## amorphous gallium-zinc oxide (2:1 Ga:Zn), O atom (bonded to 2 Ga and 1 Zn; 2.85 Å from the defect) at an O vacancy holding one H (charge -1; as H on metal; the missing O was bonded to 2 Ga and 2 Zn; nearest metals Ga at 1.6 Å, Ga at 2.1 Å, Zn at 2.4 Å, Zn at 3.3 Å and Zn at 3.4 Å)
r2SCAN results
remark: such values missed their lab check; a learned potential made the glass; metals trap two of the electrons; includes a lasting rearrangement of the glass
C_Q (e²qQ/h) of ¹⁷O: 5.41 MHz
asymmetry parameter of the nuclear quadrupole interaction: 0.70